Simulation summary

Ga substituting for Ge in RuNiGe4 (I4/mcm) (3.12% Ga) was studied in HSE06, where its electronic DOS in a window of about ±0.4 eV centered on the Fermi energy equals 0.309 states/eV per atom.
A neutral vacant aluminum site (11-fold site) in tetragonal Al$_{5}$PtTi (#123) (simulation box of 28 atoms) was studied in PBEsol, where its electronic DOS in a window of about ±0.4 eV centered on the Fermi energy equals 0.466 states/eV per atom.
Within r2SCAN-L, orthorhombic Pt$_{2}$Sc$_{3}$Mg (#26) is found to have an electronic DOS in a window of about ±0.4 eV centered on the Fermi energy of 0.844 states/eV per atom.
Within PBEsol, A15 IrNb$_{3}$ is found to have an electronic DOS in a window of about ±0.4 eV centered on the Fermi energy of 0.766 states/eV per atom.
A neutral Co-on-Ti antisite (next to 10 Al and 2 Co) in Ti3CoAl8 (P2/m) (24-atom cell) was studied in MS-B86bl, where its electronic DOS in a window of about ±0.4 eV centered on the Fermi energy equals 0.505 states/eV per atom.
A neutral vacant copper site (site 2 of 2) in rhombohedral Cu$_{2}$NiSr (#160) (simulation box of 32 atoms) was studied in PBEsol, where its electronic DOS in a window of about ±0.4 eV centered on the Fermi energy equals 0.536 states/eV per atom.
tetragonal AlLa$_{2}$Mg (#123) was studied in r²SCAN, where its electronic DOS in a window of about ±0.4 eV centered on the Fermi energy equals 0.760 states/eV per atom.
Cr substituting for Mo in Mo4MnB2Si (Fmmm) (1 in 16) was studied in PBEsol (remark: not the ground state), where its electronic DOS in a window of about ±0.4 eV centered on the Fermi energy equals 0.658 states/eV per atom, its near-E$_{F}$ spin polarization equals 14.00 %, its total spin moment m$_{s}$ of the cell equals 8.56 μ_B and its maximum site-projected spin moment equals 1.851 μ_B.
tetragonal GaCr$_{3}$V$_{4}$ (#123) was studied in r²SCAN, where its electronic DOS in a window of about ±0.4 eV centered on the Fermi energy equals 0.819 states/eV per atom.
Within OFR2, a neutral N interstitial in Mg2TiSn (P4/mmm) (32-atom cell) is found to have an electronic DOS in a window of about ±0.4 eV centered on the Fermi energy of 0.675 states/eV per atom.
Within r2SCAN+D3(BJ), monoclinic Cu$_{4}$Pd$_{8}$Y (#12) is found to have an electronic DOS in a window of about ±0.4 eV centered on the Fermi energy of 0.754 states/eV per atom.
Within vdW-DF-cx, a neutral hafnium-on-scandium antisite defect (next to 12 Al and 4 Sc) in monoclinic Al$_{8}$HfSc$_{3}$ (#8) (simulation box of 36 atoms) is found to have an electronic DOS in a window of about ±0.4 eV centered on the Fermi energy of 0.466 states/eV per atom.